DFT results

Crystal, Case, Functional, Remark, Difference in gas-referenced transition-state energy between the covered and clean surfaces (covered − clean) [eV]
reaction O2* → 2 O* on Ru(10-15) precovered with 0.6 cymene per nm², "1.69 nm² cell, cymene: p-cymene", rev-vdW-DF2, this method missed its lab check on clean surfaces' barriers; the search may have missed a lower arrangement of the layer; the clean surface's value is doubtful; the clean surface's cell may differ in width, 0.03
reaction MoCp2Cl2* → Mo(cyclo[CCHCHCHCH])CpCl2* + H* on Mo(110) precovered with 9.1 NH per nm², slab cell with a surface area of 1.75 nm², optB88-vdW//rev-vdW-DF2, "the same calculation in rev-vdW-DF2 missed its lab check on clean surfaces' barriers; the layer has a lower arrangement that the search missed; the layer rearranges into a higher form than its reference, and a lower one may exist; the barrier may be too low, as DFT didn't follow the whole path; it binds differently on the clean surface", 1.33
reaction Ir(cod)(Cp)* → Ir(cyclo[CCHCHCHCH])(cod)* + H* on Ir(211) precovered with 7.7 CO per nm², "1.82 nm² cell, cod: 1,5-cyclooctadiene", rev-vdW-DF2, "this method missed its lab check on clean surfaces' barriers; the saddle has no imaginary mode on a rigid slab; the barrier may be too low, as DFT didn't follow the whole path; the clean surface was searched harder than the layer; it binds differently on the clean surface; the clean surface's value is doubtful", 2.04
"H transfer from adsorbed CH₃OH to the surface, leaving adsorbed CH₂OH, on Rh(111) already bearing 1.9 MeCp ligands per square nanometer", slab cell with a surface area of 1.57 nm², optB88-vdW//rev-vdW-DF2, the same calculation in rev-vdW-DF2 missed its lab check on clean surfaces' barriers; it binds differently on the clean surface; the clean surface's cell may differ in width, 0.03